First-principles data

According to GGA-PBE, FeNiHfTiO6 (R3) (remark: doubtful: it includes the strain energy of another functional's geometry) has a mixing enthalpy with respect to R3 FeNiTi₂O₆ and R3 FeNiHf₂O₆ of 34.25 meV per atom.